First-principles data

formula  space group  functional  result
AuCrSnTe5  P2/m  r2SCAN+rVV10  cell volume per atom 29 Å3/atom
rhombohedral TiFe2BaO6  R-3m  r2SCAN+U  mass per unit volume 4.91 g/cm³; E_hull (compound itself excluded from the hull) 267 meV/atom
tetragonal MnTlCs2Br3Cl3  I4/mmm  r2SCAN+rVV10  bulk modulus K 26 GPa
trigonal Mo4Al2O9  P-3c1  r2SCAN+U  G-modulus 91 GPa; Young's modulus of elasticity 239 GPa